Computed values

crystal, space group, theory, distance to the next valence band [eV]
RbBiOsO6, P312, r2SCAN, 1.05